Simulation summary

Calculations on TiAl3O6 (R3, no. 146) with GGA-PBE yield a theoretical density of 4.014 g cm⁻³, an average nearest-neighbor distance of 1.893 Å, an a of 4.913 Å, a unit-cell edge length c of 13.35 Å and an average nearest-neighbor distance at the 6-coordinate Al site of 1.944 Å.